Calculated properties

We ran PBEsol on a (101) slab of La-Ag-Al compound La5Ag4Al [No. 123] (d_slab = 11.0 Å) and found that its DOS within ~0.2 eV of EF is 1.054 states/eV per atom. When a (11-20) slab of Ni-Ag-Sn compound Ni3Ag3Sn2 [No. 166] (d_slab = 4.3 Å) is calculated with HSE06, the DOS within ~0.2 eV of EF is 0.232 states/eV per atom. When the (10-10) surface of SrAu2Cu [R-3m] (3.8 Å film) is calculated with r²SCAN (remark: doubtful), the DOS within ~0.2 eV of EF is 0.547 states/eV per atom. We ran r2SCAN+SOC on the La-Pd-Al compound La2PdAl2 [No. 12] and found that its DOS within ~0.2 eV of EF is 0.743 states/eV per atom. We ran PBEsol on a (110) slab of C54 TiSi2 [No. 70] (d_slab = 4.1 Å) and found that its DOS within ~0.2 eV of EF is 0.463 states/eV per atom. We ran r²SCAN on a thin (010)-oriented layer of In-Sn compound InSn5 (~14 Å slab cut parallel to {110} of the tetragonal parent structure, with Si occupying the outermost Sn sites) and found that its DOS within ~0.2 eV of EF is 0.473 states/eV per atom. We ran HSE06 on a (100) slab of Mg-Pt compound Mg5Pt3 [No. 140] (d_slab = 10.2 Å) (remark: doubtful) and found that its DOS within ~0.2 eV of EF is 0.320 states/eV per atom. When a (11-20) slab of magnesium platinum palladium germanide Mg4PtPdGe2 [No. 187] (d_slab = 6.6 Å) is calculated with MS-B86bl, the DOS within ~0.2 eV of EF is 0.445 states/eV per atom. When the Ta-Nb-Rh compound Ta3Nb4Rh [No. 123] is calculated with optB88-vdW, the DOS within ~0.2 eV of EF is 0.972 states/eV per atom. We ran optB88-vdW on full-Heusler TiRu2Si and found that its DOS within ~0.2 eV of EF is 0.025 states/eV per atom. When the calcium gold germanide Ca2AuGe2 [No. 12] is calculated with optB88-vdW, the DOS within ~0.2 eV of EF is 0.306 states/eV per atom. We ran HISS on a (11-20) slab of Y-Cu-Al compound Y2CuAl3 [No. 156] (d_slab = 6.6 Å) and found that its DOS within ~0.2 eV of EF is 0.495 states/eV per atom. We ran HSE06 on the (101) surface of Ti4NbGa3 [I4/mcm] (11.2 Å film) and found that its DOS within ~0.2 eV of EF is 0.446 states/eV per atom, its spin polarization near the Fermi level is 0.25 % and its highest spin magnetic moment among all atomic sites is 1.369 μB. When a (11-20) slab of Co-Cu-Sn compound CoCu5Sn6 [No. 148] (d_slab = 10.6 Å) is calculated with PBEsol (remark: doubtful), the DOS within ~0.2 eV of EF is 0.620 states/eV per atom. We ran r2SCAN+rVV10 on a (11-20) slab of Co-Pt-Ni compound CoPt2Ni4 [No. 160] (d_slab = 5.2 Å) and found that its DOS within ~0.2 eV of EF is 0.801 states/eV per atom, its spin polarization near the Fermi level is -53.02 % and its highest spin magnetic moment among all atomic sites is 2.161 μB. When a (110) slab of Ce-Ag-Cd compound CeAgCd2 [No. 225] (d_slab = 5.0 Å) is calculated with HISS, the DOS within ~0.2 eV of EF is 0.253 states/eV per atom, the spin polarization near the Fermi level is 21.66 % and the highest spin magnetic moment among all atomic sites is 1.005 μB. We ran PBEsol on a (010) slab of Ba-Pd-Al compound BaPd2Al [No. 59] (d_slab = 10.4 Å) and found that its DOS within ~0.2 eV of EF is 0.531 states/eV per atom. We ran v2-sregTM on a (001) slab of Y-Ir compound Y5Ir2 [No. 15] (d_slab = 7.1 Å) and found that its DOS within ~0.2 eV of EF is 1.037 states/eV per atom. When a thin (11-20)-oriented layer of zirconium oxide Zr3O (approximately 11 Å thick, with Sn on the outermost Zr sites) is calculated with PBEsol, the DOS within ~0.2 eV of EF is 0.581 states/eV per atom. We ran BEEF-vdW on a (10-11) slab of Ir-Cu compound Ir3Cu2 [No. 166] (d_slab = 9.2 Å) and found that its DOS within ~0.2 eV of EF is 1.176 states/eV per atom. When the Mg-La-Zn compound Mg2LaZn4 [No. 139] is calculated with HSE06 (remark: doubtful), the DOS within ~0.2 eV of EF is 0.325 states/eV per atom. We ran LDA on a (11-20) slab of strontium nickel copper silicide SrNiCuSi [No. 160] (d_slab = 6.1 Å) and found that its DOS within ~0.2 eV of EF is 0.778 states/eV per atom. When a (11-20) slab of lithium titanium telluride LiTiTe2 [No. 164] (d_slab = 9.7 Å) is calculated with r²SCAN, the DOS within ~0.2 eV of EF is 0.279 states/eV per atom, the spin polarization near the Fermi level is 89.14 % and the highest spin magnetic moment among all atomic sites is 1.124 μB. When the (11-20) surface of LaScSe2 [R-3m] (7.9 Å film) is calculated with r²SCAN, the DOS within ~0.2 eV of EF is 0.678 states/eV per atom. We ran PBEsol on a (101) slab of Sc-Zr-Ag compound Sc4ZrAg [No. 123] (d_slab = 9.3 Å) and found that its DOS within ~0.2 eV of EF is 1.530 states/eV per atom. When a (100) slab of Au-Cu compound AuCu5 [No. 65] (d_slab = 11.0 Å) is calculated with mBEEF, the DOS within ~0.2 eV of EF is 0.294 states/eV per atom. When a (110) slab of Hf-Au-Cu-In compound HfAuCuIn [No. 216] (d_slab = 4.6 Å) is calculated with r²SCAN, the DOS within ~0.2 eV of EF is 0.639 states/eV per atom. We ran PBEsol on a (11-20) slab of La5 N1 S4 [No. 166] (d_slab = 6.0 Å) and found that its DOS within ~0.2 eV of EF is 0.497 states/eV per atom. When a (100) slab of cobalt palladium silicide Co2PdSi2 [No. 127] (d_slab = 13.2 Å) is calculated with HSE06 (remark: doubtful: the cells may be in different spin or electronic states, so their differences needn't come from the stated change), the DOS within ~0.2 eV of EF is 0.421 states/eV per atom. When a (11-20) slab of zirconium nickel phosphide Zr2NiP2 [No. 194] (d_slab = 3.7 Å) is calculated with HSE06, the DOS within ~0.2 eV of EF is 0.583 states/eV per atom. We ran HSE06 on a (110) slab of Nb-Mo compound NbMo2 [No. 139] (d_slab = 13.4 Å) and found that its DOS within ~0.2 eV of EF is 0.547 states/eV per atom. We ran HSE06 on the (010) surface of Sr4Ca3Zn2 [C2/m] (8.5 Å film) and found that its DOS within ~0.2 eV of EF is 0.974 states/eV per atom.